{"formula": "rhombohedral Ga₅P₂AsSb₂", "sg": "R3m, #160", "xc": "GGA-PBEsol", "bulk modulus B0 [GPa]": 64}